According to HSE06, Sn-on-Ga substitutional defect near the amorphous HfO$_2$/amorphous InGa$_3$Zn$_2$O$_8$ heterointerface (2.6 Å into the amorphous InGa3Zn2O8 from interface 1) (remark: one site in one model; shallow levels aren't counted) has a q for E$_{VBM}$ ≤ E$_F$ ≤ E$_{CBM}$ in a-InGa$_3$Zn$_2$O$_8$ of 1 e.